A surface Al atom (bonded to 3 O, and to F of the adsorbate; 0.3 Å above the adsorbate-free surface's top heavy atom) beside reacted CF3COOH (split into C2F3O2 (on Al) and H (on O)) on clean (0001) face of Al2O3 in the alpha phase (coverage = 0.73/nm2) was studied in r2SCAN ΔSCF on r2SCAN+rVV10 geometries (remark: its lab check passed, but had no case like this; other products may be lower), where its Al 2p3/2 binding energy shift relative to the substrate peak equals 0.40 eV, its initial-state contribution to the Al 2p3/2 core-level shift relative to the substrate peak equals -0.10 eV and its ΔBE_final(Al 2p3/2) vs. substrate peak equals 0.50 eV.
Within HSE06 ΔSCF on r2SCAN+rVV10 geometries, a surface Al atom (bonded to 4 N, and to Al of the adsorbate; 1.1 Å below the adsorbate-free surface's top heavy atom) beside intact adsorbed AlCl3 on bare (10-10) face of AlN (coverage = 1.08/nm2) (remark: its lab check passed, but had no case like this; at best metastable, as a reacted form is lower) is found to have an Al 2p3/2 binding energy shift relative to the substrate peak of 0.08 eV.